Calculated properties

At the hybrid DFT (HSE06) level, a neutral missing Cl atom (3-fold site) in RbCa2Cl5 in Immm, orthorhombic (supercell of 32 atoms) shows a mean radial displacement of the defect's first coordination shell (positive outward) of -0.012 Å and a largest atomic shift in the host crystal of 0.153 Å.

At the WC level, a neutral Al vacancy (next to 8 Al, 2 Nb and 2 Ti) in TiNbAl6 in C2/m (24-atom cell, from the pure elements) (remark: doubtful: it includes the strain energy of another functional's geometry) shows a formation energy E_f of 2.54 eV.

According to r2SCAN+rVV10, a neutral missing Na atom (site 2 of 2) in Na2MnSnSe4 in I-4, tetragonal (supercell of 32 atoms) (remark: doubtful) has a total spin magnetic moment of the cell of 0.195 μB and a maximum local spin moment of 4.318 μB.

According to hybrid DFT (HSE06), V substituting for Mo in a sheet of WMoS4 (1 in 6) (remark: doubtful: it includes the strain energy of another functional's geometry) has a substitution energy E_sub of 0.43 eV.

At the DFT (r2SCAN) level, a neutral missing Y atom in CaYAgAl in F-43m, cubic (32-atom cell, chemical potentials of the pure elements) shows a formation energy E_f of 2.60 eV.

At the DFT (r2SCAN) level, a (11-20)-oriented TaVN surface in P3m1, trigonal (7.5 Å thick film) shows a density of states within about 0.2 eV of the Fermi energy of 0.720 states/eV per atom.

According to hybrid DFT (HSE06), a (11-20)-oriented TlAsTe2 surface in R3m, rhombohedral (10.4 Å thick film) has an E_vac − E_CBM of 3.56 eV.

At the TM level, Sc4FeRh3 in I4/mmm, tetragonal shows a density of states within about 0.4 eV of the Fermi energy of 0.469 states/eV per atom.

At the r2SCAN-L level, a Ca dopant on a Sr site in Sr2Au3Al6 in P31m, trigonal (sublattice concentration 1/6) shows a density of states within about 0.4 eV of the Fermi energy of 0.407 states/eV per atom.

According to DFT (r2SCAN), a neutral Cu interstitial in Ra2LaOsO6 in Fm-3m (30-atom cell, from the pure elements) (remark: not the ground state) has a formation energy E_f of 3.90 eV.

According to DFT-PBEsol, a (010)-oriented Cd2HgS2Te surface in Imm2, orthorhombic (12.9 Å thick film) has a surface energy γ of 0.41 J m-2.

At the BEEF-vdW level, a (100)-oriented Ti2Bi surface in I4/mmm, tetragonal (10.2 Å thick film) shows a density of states within about 0.2 eV of the Fermi energy of 1.589 states/eV per atom.